r²SCAN+U shifted to the HSE06 gap run on Cs2RbMn2F7 [I4/mmm] finished: refractive index at long wavelengths = 1.54, electronic permittivity = 2.36, refractive index at 589 nm = 1.55, birefringence at long wavelengths = 0.001, birefringence at 589 nm = 0.001, Abbe number = 74
r2SCAN run on Y6Al2C [Fm-3m] finished: mean Bader basin volume (Y) = 19.7 Å³, mean Bader basin volume (Al) = 43.4 Å³, mean Bader basin volume (C) = 18.2 Å³
r²SCAN shifted to the HSE06 gap + spin-orbit coupling run on Bi2GeO5 [C2/c] finished: refractive index at long wavelengths = 2.21, electronic permittivity = 4.88, refractive index at 589 nm = 2.31, birefringence at long wavelengths = 0.039, birefringence at 589 nm = 0.056, Abbe number = 15
r²SCAN+rVV10 run on LaYS3 [Pnma] finished: electron mass (along a) = 1.4 m_e, electron mass (along b) = 2.5 m_e, electron mass (along c) = 3.0 m_e
r2SCAN run on HfZnGa [P63/mmc] finished: electrons per atom (filled shells, Hf 5d) = 3.4, band centre from the Fermi level (filled shells, Hf 5d) = -2.47 eV, electrons per atom (filled shells, Zn 3d) = 9.9, band centre from the Fermi level (filled shells, Zn 3d) = -7.88 eV, electrons per atom (filled shells, Ga 4s) = 1.2, band centre from the Fermi level (filled shells, Ga 4s) = -7.51 eV
r²SCAN shifted to the HSE06 gap + spin-orbit coupling run on Sr4PbTe5 [I4/mmm] finished: refractive index at 589 nm (across c) = 3.25, refractive index at 589 nm (along c) = 3.06
r2SCAN run on PtAu6In [Amm2] finished: mean Bader basin volume (Pt) = 18.5 Å³, mean Bader basin volume (Au) = 17.9 Å³, mean Bader basin volume (In) = 14.6 Å³
r2SCAN run on LaZnTl [P6_3/mmc] finished: electrons per atom (filled shells, La 5d) = 2.2, band centre from the Fermi level (filled shells, La 5d) = -1.95 eV, electrons per atom (filled shells, La 4f) = 0.1, band centre from the Fermi level (filled shells, La 4f) = -1.32 eV, electrons per atom (filled shells, Zn 3d) = 10, band centre from the Fermi level (filled shells, Zn 3d) = -7.41 eV
r2SCAN run on La8PdGe2 [C2/m] finished: nearest neighbours (La–Pd) = 2.98 Å, nearest neighbours (La–Ge) = 3.19 Å
r²SCAN+rVV10 run on K3CrS4 [Fmm2] finished: electrons per atom (filled shells, K 3p) = 6.0, band centre from the Fermi level (filled shells, K 3p) = -13.80 eV, electrons per atom (filled shells, Cr 3d) = 4.9, band centre from the Fermi level (filled shells, Cr 3d) = -3.12 eV, electrons per atom (filled shells, S 3p) = 4.8, band centre from the Fermi level (filled shells, S 3p) = -2.45 eV
r²SCAN shifted to the HSE06 gap run on Na3LiMo2O8·6H2O [R3c] finished: refractive index at long wavelengths = 1.66, electronic permittivity = 2.77, refractive index at 589 nm = 1.69, birefringence at long wavelengths = 0.016, birefringence at 589 nm = 0.017, Abbe number = 37
r2SCAN run on Ti3Fe4Zn [P4/mmm] finished: mean Bader charge (Ti) = 1.20 e, mean Bader charge (Fe) = -0.84 e, mean Bader charge (Zn) = -0.22 e